Computed values

ordered Sn₀.₅Ge₀.₅O in P4/nmm, +1.5% biaxial strain in the (001) plane, other dimensions held / rVV10 / E(ε) − E(0): 4.127 meV/atom / average in-plane stress (tensile positive): 2.565 GPa
GeSi3O8 in P2/m, -3.6% uniaxial strain along [100] / GW (G0W0@PBE) / theoretical VBM–CBM gap: 6.20 eV
In₂S₂Te in I4₁md / SevenNet-0 (machine-learned potential) / mean atomic volume: 34.3 Å^3/atom
AlBiFe₂O₆ in R3 / PBE+U / largest on-site spin moment: 4.120 μB
CsPbCl3 in Amm2 / r²SCAN (remark: doubtful: it includes the strain energy of another functional's geometry) / total-energy difference E − E_Pm3̄m: -7.29 meV/atom
PbSi₅C₃Ge₃ in P3m1 / GFN1-xTB (tight binding) / DOS within ~0.4 eV of EF: 0.092 states/eV per atom
Sr2ZrTiO6 in P4mm, at 4 GPa / GGA-PBEsol / change in cell volume: -2.549 %
ordered In₀.₅Ga₀.₅Se, isolated sheet / GGA-PBE (remark: doubtful) / IP: 5.85 eV
SrMgSe₂ in R3̄m, +1.5% biaxial strain in the (0001) plane / GW (G0W0@PBE) / theoretical VBM–CBM gap: 3.39 eV
ordered Zr₀.₅Hf₀.₅O₂ in P2₁/c, -2.25% uniaxial strain along [001], other dimensions held / PBE0@PBE / theoretical VBM–CBM gap: 6.49 eV
Pd₃Al₇ in Im3̄m / LAK / DOS within ~0.4 eV of EF: 0.217 states/eV per atom
NbSnS₄, isolated sheet, +0.75% uniaxial strain in its plane, at right angles to a shortest lattice vector / GGA-PBEsol / work function Φ: 5.70 eV
rutile TiO₂, +0.75% biaxial strain in the (001) plane / PET-OMat-S (machine-learned potential) / lowest optical phonon frequency at Γ (imaginary shown as negative): -129.1 cm⁻¹
MgCu2-type SrAl₂ in Fd3̄m / r²SCAN / DOS within ~0.2 eV of EF: 0.434 states/eV per atom
Pt3Cd3In2 in Pmm2, -1% uniaxial strain along [010] / MACE-MPA-0 (machine-learned potential) / mean atomic volume: 18.8 Å^3/atom
TaWS₂Se₂, isolated sheet, +0.5% biaxial strain in its plane / SevenNet-0 (machine-learned potential) / E(ε) − E(0): 0.623 meV/atom / avg. in-plane σ2D (tension > 0): 0.610 N/m
InGaSb2 in P3m1, +3% uniaxial strain along [1-100] / RPBE+D3 / E(ε) − E(0): 5.430 meV/atom / axial stress under uniaxial loading (tensile positive): 1.827 GPa
BiSbSeTe₂, isolated sheet / HSE03 (remark: doubtful) / IP: 5.44 eV
In2Ga5AlN8 in P3m1, -0.8% biaxial strain in the (0001) plane / PET-OMAD-S (machine-learned potential) / mean atomic volume: 12.1 Å^3/atom
Ta2NbP3 in P-6m2 / PET-OMAD-S (machine-learned potential) (remark: without LO-TO splitting) / ω_max(Γ): 397 cm⁻¹
PbSnSeTe in P4/mmm, +1.5% uniaxial strain along [100] / PET-MAD-S 1.6 (machine-learned potential) / E(ε) − E(0): 0.844 meV/atom / axial stress under uniaxial loading (tensile positive): 0.570 GPa
Ge2As2Te5 in P-3m1, +1.5% uniaxial strain along [11-20] / HSE06@PBE (remark: doubtful: the k-points may have missed a band edge, or a crossing of bands) / theoretical VBM–CBM gap: 0.46 eV
InBi in Fm3̄m / GGA-PBEsol / DOS within ~0.2 eV of EF: 0.636 states/eV per atom / average Fermi velocity: 10.89 10⁵ m/s
As2S3, sheet, -1% uniaxial strain in its plane, at right angles to a shortest lattice vector / GGA-PBEsol / E(ε) − E(0): 0.126 meV/atom / σ2D (uniaxial, tensile positive): -0.066 N/m
InBNP in P3m1 / r2SCAN+rVV10 / mean atomic volume: 14.8 Å^3/atom
PbCdS2 in P3m1 / GLLB-SC / electron band mass: 0.47 m0
ordered Na₀.₅Li₀.₅NbO₃ in R3, +0.5% biaxial strain in the (10-10) plane / GGA-PBE / unit-cell parameter c: 14.07 Å / calculated density: 4.372 g cm⁻³ / mean nearest-neighbour distance: 1.957 Å / minimum distance from Li to its nearest neighbors: 2.164 Å / maximum distance from Li to its first-shell neighbors: 2.323 Å / (101̄0) out-of-plane strain: -0.312 %
CoNiAs2 in P-3m1, -0.8% uniaxial strain along [11-20] / GGA-PBE / a: 3.611 Å / unit-cell parameter c: 5.024 Å / calculated density: 7.874 g cm⁻³ / mean nearest-neighbour distance: 2.416 Å / minimum distance from Ni to its nearest neighbors: 2.453 Å / maximum distance from Ni to its first-shell neighbors: 2.512 Å
wurtzite MgO / PBE0@PBE / theoretical Eg^dir: 5.783 eV [observed: MgO (rock-salt, Fm-3m): band gap 8.0 eV (approximate value)]
CoNiSi2 in P4/mmm / PET-OMat-S (machine-learned potential) (remark: without LO-TO splitting) / ω_max(Γ): 368 cm⁻¹
Y₃InN₄ in R3̄m / vdW-DF-cx / mean atomic volume: 14.1 Å^3/atom
ordered HgS₀.₅Se₀.₅ in Cm, -1.2% biaxial strain in the (001) plane / PET-OMAD-S (machine-learned potential) / mean atomic volume: 26.8 Å^3/atom